Simulation summary

compound  symmetry  system  functional  true tensile stress at 10% strain [GPa]
Cu (copper)  Fm-3m  ordered alloy formed by replacing 1 out of every 16 Cu atoms with Sb, charge-neutral Cu15Sb supercell (Im-3m) under uniaxial tensile stress along [110]  GGA-PBEsol  3.56